r²SCAN+rVV10 run on cubic rocksalt (B1) AlN with calcium and germanium substituting 25% and 25% of the cations, respectively, zero external stress, random alloy modelled by one Al24Ca12Ge12N48 SQS finished: volume per cation site = 20.94 Å³
r²SCAN+rVV10 run on wurtzite AlN with Zn on 16.7% of the cation sites and Zr on 16.7% of the cation sites, (0001) film at -2% biaxial strain, one quasi-random Al32Zn8Zr8N48 cell, uniform polarization reversal through the layered hexagonal structure finished: volume per cation site (at the transition state) = 20.74 Å³, c/a ratio (at the transition state) = 1.524, theoretical band gap (at the transition state) = 1.44 eV
r²SCAN+rVV10 run on layered hexagonal AlN co-doped with 8.33 cat% B and 8.33 cat% Gd, held flat, zero external stress, random alloy modelled by one Al40B4Gd4N48 SQS finished: volume per cation site = 20.50 Å³, c/a ratio = 1.303
r²SCAN+rVV10 run on antipolar orthorhombic (Pbca) HfO2 co-doped with 6.25 cat.% Mg and 6.25 cat.% Mo, zero external stress, random alloy modelled by one Hf28Mg2Mo2O64 SQS finished: volume per cation site = 32.54 Å³
r²SCAN+rVV10 run on wurtzite Al0.75Sc0.25N with Zn on 8.33% of the cation sites and Ti on 8.33% of the cation sites, stress-free, one quasi-random Al28Sc12Ti4Zn4N48 cell, lowest unconstrained path found for polarization reversal in 48 formula units finished: volume per cation site (at the transition state) = 23.17 Å³, c/a ratio (at the transition state) = 1.515, theoretical band gap (at the transition state) = 1.92 eV
r²SCAN+rVV10 run on wurtzite AlN:Mg,Hf (25 cation% Mg, 25 cation% Hf, substituted as whole cation columns along c), Al24Mg12Hf12N48 cell relaxed to zero stress, P reversal in 48 f.u., lowest-energy path obtained with no constraints imposed finished: volume per cation site (at the transition state) = 22.93 Å³, c/a ratio (at the transition state) = 1.318, theoretical band gap (at the transition state) = 2.44 eV
r²SCAN+rVV10 run on zinc blende ZnO with La on 8.33% of the cation sites and compensating vacancies on 4.17% of the cation sites, stress-free, one quasi-random Zn42La4O48 cell finished: volume per cation site = 24.13 Å³
r²SCAN+rVV10 run on Pbcn-phase HfO2 with Al and W substituting 12.5% and 6.25% of the cations, respectively, zero external stress, random alloy modelled by one Hf26Al4W2O64 SQS finished: volume per cation site = 35.04 Å³
r²SCAN+rVV10 run on tetragonal (P42/nmc) Hf0.25Zr0.75O2 with La on 12.5% of the cation sites and compensating vacancies on 3.12% of the O sites, stress-free, one quasi-random Zr21Hf7La4O62 cell (remark: the tetragonal cell is distorted, and is tetragonal only on average) finished: volume per cation site = 34.66 Å³
r²SCAN+rVV10 run on layered hexagonal GaN co-doped with 12.5 cat% Mg and 12.5 cat% Ge, held flat, zero external stress, random alloy modelled by one Ga36Mg6Ge6N48 SQS finished: volume per cation site = 22.13 Å³, c/a ratio = 1.381
r²SCAN+rVV10 run on polar orthorhombic (Pca21) Hf0.5Zr0.5O2 with Zn on 3.12% of the cation sites and W on 3.12% of the cation sites, stress-free, one quasi-random Hf15Zr15ZnWO64 cell, uniform polarization reversal with the polar and spacer layers swapping roles (remark: another path to the same state is lower) finished: volume per cation site (at the transition state) = 35.63 Å³, theoretical band gap (at the transition state) = 3.20 eV
r²SCAN+rVV10 run on Er-substituted polar orthorhombic HfO2 with Er on 6.25% of cation sites and 1.56% of the O sites vacant to compensate it, coherent with the (111) plane of the polar phase at -2% biaxial strain, in its own most stable orientation, one SQS supercell (Hf30Er2O63) finished: volume per cation site = 32.73 Å³, mean in-plane stress (positive if tensile) = -8.2 GPa
r²SCAN+rVV10 run on zinc- and titanium-codoped wurtzite GaN, with 16.7% and 16.7% of cation sites occupied, respectively, (0001) film under +2% biaxial strain, one quasirandom Ga32Zn8Ti8N48 supercell, lowest of the unconstrained polarization-reversal paths found, 48 f.u. reversed finished: volume per cation site (at the transition state) = 23.96 Å³, c/a ratio (at the transition state) = 1.577, theoretical band gap (at the transition state) = 1.27 eV
r²SCAN+rVV10 run on wurtzite GaN with 33.3% Lu on the cation sublattice, (0001) film under -2% biaxial strain, one quasirandom Ga32Lu16N48 supercell, lowest of the unconstrained polarization-reversal paths found, 48 f.u. reversed finished: volume per cation site (at the transition state) = 25.75 Å³, c/a ratio (at the transition state) = 1.669, theoretical band gap (at the transition state) = 2.25 eV
r²SCAN+rVV10 run on strontium- and titanium-codoped wurtzite AlN, with 8.33% and 8.33% of cation sites occupied, respectively, no applied stress, one quasirandom Al40Sr4Ti4N48 supercell, single-domain homogeneous reversal by way of the h-BN-type structure finished: volume per cation site (at the transition state) = 21.28 Å³, c/a ratio (at the transition state) = 1.274, theoretical band gap (at the transition state) = 1.45 eV
r²SCAN+rVV10 run on cubic rocksalt (B1) AlN with gallium and lutetium substituting 4.17% and 4.17% of the cations, respectively, zero external stress, random alloy modelled by one Al44Ga2Lu2N48 SQS finished: volume per cation site = 17.01 Å³
r²SCAN+rVV10 run on magnesium- and zirconium-codoped wurtzite AlN, with 8.33% and 8.33% of cation sites occupied, respectively, (0001) film under -1% biaxial strain, one quasirandom Al40Mg4Zr4N48 supercell, lowest of the unconstrained polarization-reversal paths found, 48 f.u. reversed finished: volume per cation site (at the transition state) = 21.91 Å³, c/a ratio (at the transition state) = 1.631, theoretical band gap (at the transition state) = 2.99 eV
r²SCAN+rVV10 run on polar orthorhombic (Pca21) Hf0.5Zr0.5O2 with La on 12.5% of the cation sites and compensating vacancies on 3.12% of the O sites, clamped to the polar phase's (111) plane at +2% biaxial strain, in its own lowest orientation, one quasi-random Hf14Zr14La4O62 cell (remark: the best-oriented polar phase is strongly distorted) finished: volume per cation site = 35.61 Å³, mean in-plane stress (positive if tensile) = 5.3 GPa
r²SCAN+rVV10 run on rock salt ZnO with Li on 4.17% of the cation sites and compensating vacancies on 2.08% of the O sites, stress-free, one quasi-random Zn46Li2O47 cell finished: volume per cation site = 19.17 Å³
r²SCAN+rVV10 run on Ga-substituted polar orthorhombic ZrO2 with Ga on 12.5% of cation sites and 3.12% of the O sites vacant to compensate it, (111)-oriented film at 0% biaxial strain, single Zr28Ga4O62 special quasirandom structure (remark: the polar phase is strongly distorted) finished: volume per cation site = 33.71 Å³, mean polar displacement of the anions from their fluorite sites = 0.178 Å, mean in-plane stress (positive if tensile) = 0.2 GPa
r²SCAN+rVV10 run on lithium- and hafnium-codoped wurtzite GaN, with 4.17% and 8.33% of cation sites occupied, respectively, zero stress, one Ga42Hf4Li2N48 SQS supercell, best unconstrained minimum-energy path found for switching 48 f.u. finished: volume per cation site (at the transition state) = 23.75 Å³, c/a ratio (at the transition state) = 1.637, theoretical band gap (at the transition state) = 1.87 eV
r²SCAN+rVV10 run on polar orthorhombic (Pca2_1) ZrO2, La on 3.12% of cation sites, Sc on 3.12% of cation sites, compensating O vacancies on 1.56% of O sites, zero external stress, random alloy modelled by one Zr30LaScO63 SQS finished: volume per cation site = 34.13 Å³, mean polar displacement of the anions from their fluorite sites = 0.279 Å
r²SCAN+rVV10 run on polar orthorhombic (Pca2_1) Hf0.5Zr0.5O2, Al on 3.12% of cation sites, Gd on 3.12% of cation sites, compensating O vacancies on 1.56% of O sites, zero stress, one Hf15Zr15AlGdO63 SQS supercell, best unconstrained minimum-energy path found for switching 32 f.u. (remark: 4f levels left out) finished: volume per cation site (at the transition state) = 33.46 Å³, theoretical band gap (at the transition state) = 4.61 eV
r²SCAN+rVV10 run on Sc-substituted polar orthorhombic HfO2 with Sc on 6.25% of cation sites and 1.56% of the O sites vacant to compensate it, +2% biaxially strained (111) film, disorder represented by a single Hf30Sc2O63 SQS, concerted polarization flip via Pbcm as the oxygens pass between cations from one side of their plane to the other finished: volume per cation site (at the transition state) = 33.35 Å³, theoretical band gap (at the transition state) = 3.85 eV
r²SCAN+rVV10 run on non-polar orthorhombic (Pbcn) HfO2 with Al on 6.25% of the cation sites and Ta on 6.25% of the cation sites, clamped to the polar phase's (001) plane at 0% biaxial strain, in its own lowest orientation, one quasi-random Hf28Al2Ta2O64 cell finished: volume per cation site = 36.27 Å³, mean in-plane stress (positive if tensile) = 6.6 GPa
r²SCAN+rVV10 run on Sr-doped antipolar o-ZrO2 (Pbca), Sr on 3.12% of cation sites, 1.56% compensating and 3.12% uncompensated V_O as fractions of O sites, zero external stress, random alloy modelled by one Zr31SrO61 SQS finished: volume per cation site = 33.74 Å³
r²SCAN+rVV10 run on polar orthorhombic (Pca21) ZrO2 with Ca on 6.25% of the cation sites and Ta on 12.5% of the cation sites, stress-free, one quasi-random Zr26Ta4Ca2O64 cell, lowest unconstrained path found for polarization reversal in 32 formula units finished: volume per cation site (at the transition state) = 33.83 Å³, theoretical band gap (at the transition state) = 4.17 eV
r²SCAN+rVV10 run on zinc blende ZnS with Mg on 4.17% of the cation sites, stress-free, one quasi-random Zn46Mg2S48 cell finished: volume per cation site = 38.94 Å³
r²SCAN+rVV10 run on Ca-substituted polar orthorhombic HfO2 with Ca on 6.25% of cation sites and 3.12% of the O sites vacant to compensate it, uniform switching through the tetragonal structure, (111) film, ε_biax = -2%, one quasirandom Hf30Ca2O62 cell (remark: the tetragonal structure is distorted) finished: volume per cation site (at the transition state) = 33.04 Å³, theoretical band gap (at the transition state) = 3.98 eV
r²SCAN+rVV10 run on polar orthorhombic (Pca21) Hf0.5Zr0.5O2 with Ti on 12.5% of the cation sites, (001) film at -2% biaxial strain, one quasi-random Hf14Zr14Ti4O64 cell, uniform polarization reversal through the tetragonal structure finished: volume per cation site (at the transition state) = 32.03 Å³, theoretical band gap (at the transition state) = 3.41 eV
r²SCAN+rVV10 run on polar orthorhombic (Pca21) HfO2 with Y on 12.5% of the cation sites and compensating vacancies on 3.12% of the O sites, with the dopants clustered on neighbouring sites, stress-free, Hf28Y4O62 cell, uniform polarization reversal with oxygen crossing the cation planes, through Pbcm finished: volume per cation site (at the transition state) = 33.33 Å³, theoretical band gap (at the transition state) = 3.77 eV
r²SCAN+rVV10 run on Ga-substituted polar orthorhombic Hf0.25Zr0.75O2 with Ga on 6.25% of cation sites and 1.56% of the O sites vacant to compensate it, zero stress, one Zr23Hf7Ga2O63 SQS supercell, coherent switching, oxygen moving across the cation planes, Pbcm pathway finished: volume per cation site (at the transition state) = 32.71 Å³, theoretical band gap (at the transition state) = 3.85 eV